## LuOs3B2 (lutetium osmium boride) (P6/mmm, no. 191), geometry optimized at the r²SCAN level
LAK results
vF (Fermi-surface average): 4.99 ×10⁵ m/s

## intermetallic Zr4Al3 (P6/mmm, no. 191), geometry optimized at the r²SCAN level
r2SCAN+SOC results
vF (Fermi-surface average): 5.42 ×10⁵ m/s

## Li2PtSb (lithium platinum antimonide) (F-43m, no. 216), geometry optimized at the r²SCAN level
HSE results
vF (Fermi-surface average): 10.3 ×10⁵ m/s

## 1H-CaAlSi (P-6m2, no. 187), geometry optimized at the r²SCAN level
GGA-PBEsol results
vF (Fermi-surface average): 6.85 ×10⁵ m/s

## intermetallic SrMgPt (Pnma, no. 62), r²SCAN geometry, b < a < c setting
HSE results
vF (Fermi-surface average): 7.57 ×10⁵ m/s

## intermetallic ZrIrSn (P-62m, no. 189), geometry optimized at the r²SCAN level
HSE results
vF (Fermi-surface average): 7.68 ×10⁵ m/s

## intermetallic Ca5Pt3 (I4/mcm, no. 140), geometry optimized at the r²SCAN level
LAK results
vF (Fermi-surface average): 5.01 ×10⁵ m/s

## intermetallic LaPdPb (P-62m, no. 189), geometry optimized at the r²SCAN level
HSE results
vF (Fermi-surface average): 4.55 ×10⁵ m/s

## TiPt8 (I4/mmm), r2SCAN structure
r2SCAN+SOC results
vF (Fermi-surface average): 4.24 ×10⁵ m/s

## La3Ru8B6 (Fmmm), r2SCAN structure, axes a < b < c
GGA-PBEsol results
vF (Fermi-surface average): 2.72 ×10⁵ m/s

## Chevrel phase LiMo6Se8 (R-3), r2SCAN structure
LAK results
vF (Fermi-surface average): 1.65 ×10⁵ m/s

## SrNi2Ge2 (strontium nickel germanide) (I4/mmm, no. 139), geometry optimized at the r²SCAN level
LAK results
vF (Fermi-surface average): 5.72 ×10⁵ m/s